Q: What does LAK + Boltzmann transport with a constant mean free path give for Mo2CoB2 (Immm) (r2SCAN structure, axes a < b < c) (remark: not checked against measurements)?
A: The transverse orbital magnetoresistance Δρ/ρ at Bλ = 100 T nm (averaged over three axes) is 1.4 %, the transverse orbital magnetoresistance Δρ/ρ at Bλ = 1000 T nm (averaged over three axes) is 37 %, the longitudinal orbital MR ratio [ρ(B) − ρ(0)]/ρ(0) at Bℓ = 100 T nm, three-axis mean is 0.64 % and the longitudinal orbital MR ratio [ρ(B) − ρ(0)]/ρ(0) at Bℓ = 1000 T nm, three-axis mean is 17 %.

Task: estimate the PBEsol + Boltzmann transport with a constant mean free path result for Ca3Ir4Ge4 (I-43m) (r2SCAN structure) (remark: not checked against measurements).
Answer: transverse orbital magnetoresistance Δρ/ρ at Bλ = 100 T nm (averaged over three axes) 2.3 %, transverse orbital magnetoresistance Δρ/ρ at Bλ = 1000 T nm (averaged over three axes) 62 %, longitudinal orbital MR ratio [ρ(B) − ρ(0)]/ρ(0) at Bℓ = 100 T nm, three-axis mean 1.4 % and longitudinal orbital MR ratio [ρ(B) − ρ(0)]/ρ(0) at Bℓ = 1000 T nm, three-axis mean 28 %

Task: estimate the PBEsol + Boltzmann transport with a constant mean free path result for Re3Ge7 (Cmcm) (r2SCAN structure, axes a < b < c) (remark: not checked against measurements).
Answer: transverse orbital magnetoresistance Δρ/ρ at Bλ = 100 T nm (averaged over three axes) 1.2 %, transverse orbital magnetoresistance Δρ/ρ at Bλ = 1000 T nm (averaged over three axes) 65 %, longitudinal orbital MR ratio [ρ(B) − ρ(0)]/ρ(0) at Bℓ = 100 T nm, three-axis mean 0.11 % and longitudinal orbital MR ratio [ρ(B) − ρ(0)]/ρ(0) at Bℓ = 1000 T nm, three-axis mean 2.7 %

Task: estimate the r2SCAN + SOC + Boltzmann transport with a constant mean free path result for SiTeZr (#129) (r2SCAN structure) (remark: not checked against measurements; without dispersion, so weakly bound layers or chains may lie too far apart).
Answer: transverse orbital magnetoresistance Δρ/ρ at Bλ = 100 T nm (averaged over three axes) 3.2 %, transverse orbital magnetoresistance Δρ/ρ at Bλ = 1000 T nm (averaged over three axes) 100 %, longitudinal orbital MR ratio [ρ(B) − ρ(0)]/ρ(0) at Bℓ = 100 T nm, three-axis mean 2.5 % and longitudinal orbital MR ratio [ρ(B) − ρ(0)]/ρ(0) at Bℓ = 1000 T nm, three-axis mean 57 %

Q: What does LAK + Boltzmann transport with a constant mean free path give for MgPtSr (#62) (r2SCAN structure, axes b < a < c) (remark: not checked against measurements)?
A: The transverse orbital magnetoresistance Δρ/ρ at Bλ = 100 T nm (averaged over three axes) is 2.3 %, the transverse orbital magnetoresistance Δρ/ρ at Bλ = 1000 T nm (averaged over three axes) is 51 %, the longitudinal orbital MR ratio [ρ(B) − ρ(0)]/ρ(0) at Bℓ = 100 T nm, three-axis mean is 0.88 % and the longitudinal orbital MR ratio [ρ(B) − ρ(0)]/ρ(0) at Bℓ = 1000 T nm, three-axis mean is 12 %.

Task: estimate the r2SCAN + Boltzmann transport with a constant mean free path result for LiPd₂Sn (#225) (r2SCAN structure) (remark: not checked against measurements; the lattice has imaginary phonons at 295 K in one or more functionals).
Answer: transverse orbital magnetoresistance Δρ/ρ at Bλ = 100 T nm (averaged over three axes) 0.79 %, transverse orbital magnetoresistance Δρ/ρ at Bλ = 1000 T nm (averaged over three axes) 21 %, longitudinal orbital MR ratio [ρ(B) − ρ(0)]/ρ(0) at Bℓ = 100 T nm, three-axis mean 0.13 % and longitudinal orbital MR ratio [ρ(B) − ρ(0)]/ρ(0) at Bℓ = 1000 T nm, three-axis mean 4.3 %

Task: estimate the r2SCAN + SOC + Boltzmann transport with a constant mean free path result for B₈Nb₇Ru₆ (#175) (r2SCAN structure) (remark: not checked against measurements).
Answer: transverse orbital magnetoresistance Δρ/ρ at Bλ = 100 T nm (averaged over three axes) 3.2 %, transverse orbital magnetoresistance Δρ/ρ at Bλ = 1000 T nm (averaged over three axes) 92 %, longitudinal orbital MR ratio [ρ(B) − ρ(0)]/ρ(0) at Bℓ = 100 T nm, three-axis mean 1.4 % and longitudinal orbital MR ratio [ρ(B) − ρ(0)]/ρ(0) at Bℓ = 1000 T nm, three-axis mean 27 %

Task: estimate the HSE06 + Boltzmann transport with a constant mean free path result for H₂Ta (#225) (r2SCAN structure) (remark: not checked against measurements).
Answer: transverse orbital magnetoresistance Δρ/ρ at Bλ = 100 T nm (averaged over three axes) 0.47 %, transverse orbital magnetoresistance Δρ/ρ at Bλ = 1000 T nm (averaged over three axes) 16 %, longitudinal orbital MR ratio [ρ(B) − ρ(0)]/ρ(0) at Bℓ = 100 T nm, three-axis mean 0.11 % and longitudinal orbital MR ratio [ρ(B) − ρ(0)]/ρ(0) at Bℓ = 1000 T nm, three-axis mean 3.9 %

Task: estimate the r2SCAN + SOC + Boltzmann transport with a constant mean free path result for CuSb₃Zr₅ (#193) (r2SCAN structure) (remark: not checked against measurements).
Answer: transverse orbital magnetoresistance Δρ/ρ at Bλ = 100 T nm (averaged over three axes) 3.1 %, transverse orbital magnetoresistance Δρ/ρ at Bλ = 1000 T nm (averaged over three axes) 61 %, longitudinal orbital MR ratio [ρ(B) − ρ(0)]/ρ(0) at Bℓ = 100 T nm, three-axis mean 1.4 % and longitudinal orbital MR ratio [ρ(B) − ρ(0)]/ρ(0) at Bℓ = 1000 T nm, three-axis mean 22 %

Task: estimate the PBEsol + Boltzmann transport with a constant mean free path result for TiNiSi-type LaPdSn (r2SCAN structure, axes b < a < c) (remark: not checked against measurements).
Answer: transverse orbital magnetoresistance Δρ/ρ at Bλ = 100 T nm (averaged over three axes) 3.2 %, transverse orbital magnetoresistance Δρ/ρ at Bλ = 1000 T nm (averaged over three axes) 62 %, longitudinal orbital MR ratio [ρ(B) − ρ(0)]/ρ(0) at Bℓ = 100 T nm, three-axis mean 1.4 % and longitudinal orbital MR ratio [ρ(B) − ρ(0)]/ρ(0) at Bℓ = 1000 T nm, three-axis mean 23 %

Task: estimate the PBEsol + Boltzmann transport with a constant mean free path result for B2 BeRh (r2SCAN structure) (remark: not checked against measurements).
Answer: transverse orbital magnetoresistance Δρ/ρ at Bλ = 100 T nm (averaged over three axes) 0.24 %, transverse orbital magnetoresistance Δρ/ρ at Bλ = 1000 T nm (averaged over three axes) 11 %, longitudinal orbital MR ratio [ρ(B) − ρ(0)]/ρ(0) at Bℓ = 100 T nm, three-axis mean 0.055 % and longitudinal orbital MR ratio [ρ(B) − ρ(0)]/ρ(0) at Bℓ = 1000 T nm, three-axis mean 1.7 %

Task: estimate the r2SCAN + SOC + Boltzmann transport with a constant mean free path result for I (Immm) (r2SCAN structure, axes a < b < c) (remark: not checked against measurements; without dispersion, so weakly bound layers or chains may lie too far apart; the lattice has imaginary phonons at 295 K in one or more functionals).
Answer: transverse orbital magnetoresistance Δρ/ρ at Bλ = 100 T nm (averaged over three axes) 0.11 %, transverse orbital magnetoresistance Δρ/ρ at Bλ = 1000 T nm (averaged over three axes) 8.8 %, longitudinal orbital MR ratio [ρ(B) − ρ(0)]/ρ(0) at Bℓ = 100 T nm, three-axis mean 0.093 % and longitudinal orbital MR ratio [ρ(B) − ρ(0)]/ρ(0) at Bℓ = 1000 T nm, three-axis mean 6.1 %

Task: estimate the r2SCAN + SOC + Boltzmann transport with a constant mean free path result for BaSi (#63) (r2SCAN structure, axes c < a < b) (remark: not checked against measurements).
Answer: transverse orbital magnetoresistance Δρ/ρ at Bλ = 100 T nm (averaged over three axes) 2.3 %, transverse orbital magnetoresistance Δρ/ρ at Bλ = 1000 T nm (averaged over three axes) 110 %, longitudinal orbital MR ratio [ρ(B) − ρ(0)]/ρ(0) at Bℓ = 100 T nm, three-axis mean 0.28 % and longitudinal orbital MR ratio [ρ(B) − ρ(0)]/ρ(0) at Bℓ = 1000 T nm, three-axis mean 4.0 %

Q: What does r2SCAN + Boltzmann transport with a constant mean free path give for O₆RbTe₂ (#227) (r2SCAN structure) (remark: not checked against measurements; its Fermi surface is small, so slight doping could change this greatly)?
A: The transverse orbital magnetoresistance Δρ/ρ at Bλ = 100 T nm (averaged over three axes) is 8.7 %, the transverse orbital magnetoresistance Δρ/ρ at Bλ = 1000 T nm (averaged over three axes) is 290 %, the longitudinal orbital MR ratio [ρ(B) − ρ(0)]/ρ(0) at Bℓ = 100 T nm, three-axis mean is 1.1 % and the longitudinal orbital MR ratio [ρ(B) − ρ(0)]/ρ(0) at Bℓ = 1000 T nm, three-axis mean is 11 %.

Task: estimate the LAK + Boltzmann transport with a constant mean free path result for CaC2-type C₂La (r2SCAN structure) (remark: not checked against measurements).
Answer: transverse orbital magnetoresistance Δρ/ρ at Bλ = 100 T nm (averaged over three axes) 0.88 %, transverse orbital magnetoresistance Δρ/ρ at Bλ = 1000 T nm (averaged over three axes) 15 %, longitudinal orbital MR ratio [ρ(B) − ρ(0)]/ρ(0) at Bℓ = 100 T nm, three-axis mean 0.15 % and longitudinal orbital MR ratio [ρ(B) − ρ(0)]/ρ(0) at Bℓ = 1000 T nm, three-axis mean 3.3 %

Task: estimate the PBEsol + Boltzmann transport with a constant mean free path result for Ir₅La (#191) (r2SCAN structure) (remark: not checked against measurements).
Answer: transverse orbital magnetoresistance Δρ/ρ at Bλ = 100 T nm (averaged over three axes) 3.3 %, transverse orbital magnetoresistance Δρ/ρ at Bλ = 1000 T nm (averaged over three axes) 72 %, longitudinal orbital MR ratio [ρ(B) − ρ(0)]/ρ(0) at Bℓ = 100 T nm, three-axis mean 1.6 % and longitudinal orbital MR ratio [ρ(B) − ρ(0)]/ρ(0) at Bℓ = 1000 T nm, three-axis mean 24 %